Computed values

According to PBEsol ΔSCF on r2SCAN geometries, Ga on Al's site next to Mg on Al's site in wurtzite AlN [P63mc] (charge -1, atom: Mg with 4 N at 2.01 to 2.05 Å, part of the defect) (remark: such values missed their lab check, which had only other elements; the frozen core may make Mg's shifts 10 to 20% too large) has a Mg 2p XPS chemical shift vs. Mg on the Al site (q = -1) of -0.01 eV.